First-principles data

Co3Al2GeO8 (Imm2), -2.25% uniaxial strain along [100] by DFT (r2SCAN) → maximum spin magnetic moment on a single atom 2.420 Bohr magnetons
Nb2W2Mo (Cm), -3% biaxial strain in the (001) plane by DFT (r2SCAN) → calculated band gap Eg 0.00 eV